DFT results

## reaction Cu(dmap)* → Cu(CH3N(CH3)CH2C(CH3)O)* + H* on Cu(111), dmap: 1-dimethylamino-2-propoxide
r2SCAN+rVV10//rev-vdW-DF2 results
remark: the same calculation in rev-vdW-DF2 missed its lab check; the barrier may be too low, as DFT didn't follow the whole path
Ea from the adsorbed reactant: 1.38 eV

## COOH* dissociation to COH* + O* at the (110) surface of molybdenum
r2SCAN+rVV10//rev-vdW-DF2 results
remark: the same calculation in rev-vdW-DF2 missed its lab check
Ea from the adsorbed reactant: 0.38 eV

## CH3NH2* decomposition to CH2NH2* + H* on the Si termination of C49-TiSi2(021) in the a < c < b cell setting
optB88-vdW//rev-vdW-DF2 results
remark: the same calculation in rev-vdW-DF2 missed its lab check
Ea from the adsorbed reactant: 1.25 eV
Ea,app (from the gas-phase reactant): 0.24 eV

## cyclo[C(CHCH)CHCHCHCH]* + * → cyclo[C(CHC)CHCHCHCH]* + H* over Co(0001)
rev-vdW-DF2 results
remark: this method missed its lab check
Ea from the adsorbed reactant: 0.47 eV

## CH3CH2CH3(ads) → CH3CH2CH2(ads) + H(ads) on Si-terminated PtSi(011) (axes b < a < c)
RPBE//rev-vdW-DF2 results
remark: the reactant is unbound in this method, so this means little
Ea from the adsorbed reactant: 1.45 eV

## splitting of surface-bound SiBrCH3 into surface-bound CH3 and SiBr on the Si-terminated (210) face of TiSi (b shortest, a longest)
RPBE//rev-vdW-DF2 results
Ea from the adsorbed reactant: 1.44 eV

## the reaction Ru(PhEt)(chd)* → Ru(chd)* + PhEt* on Ru(0001) precovered with 10.1 H per nm², 1.59 nm² cell, PhEt: ethylbenzene, chd: 1,3-cyclohexadiene
r2SCAN+rVV10//rev-vdW-DF2 results
remark: the same calculation in rev-vdW-DF2 missed its lab check on clean surfaces' barriers; the search may have missed a lower arrangement of the layer; the path may rise further; only an estimate, as no saddle converged
Ea from the adsorbed reactant: 1.47 eV

## the reaction Rh(C2H4)(PF3)2* → Rh(PF3)2* + C2H4* on Rh(111)
rev-vdW-DF2 results
remark: this method missed its lab check
Ea from the adsorbed reactant: 0.52 eV

## COOH(ads) → CO(ads) + OH(ads) on Al-terminated theta-CuAl2(001)
rev-vdW-DF2 results
remark: this method missed its lab check
Ea from the adsorbed reactant: 0.45 eV

## the reaction CH3C(CH3)O* → CH3C(CH2)O* + H* on N/Ti-terminated TiN(100)
r2SCAN+rVV10//rev-vdW-DF2 results
remark: the same calculation in rev-vdW-DF2 missed its lab check
Ea from the adsorbed reactant: 1.14 eV
Ea,app (from the gas-phase reactant): -0.18 eV

## Al(acac)I2* → Al(acac)I* + I* on the Al/Ni-terminated NiAl(110) surface, acac: acetylacetonate
rev-vdW-DF2 results
remark: this method missed its lab check
Ea from the adsorbed reactant: 0.22 eV
Ea,app (from the gas-phase reactant): -0.85 eV

## CH3 loss from Si(CH3)(OC(CH3)(CHC(CH3)(O)))* on Ir(111) to give SiOC(CH3)(CHC(CH3)(O))* and CH3*
RPBE//rev-vdW-DF2 results
Ea from the adsorbed reactant: 1.21 eV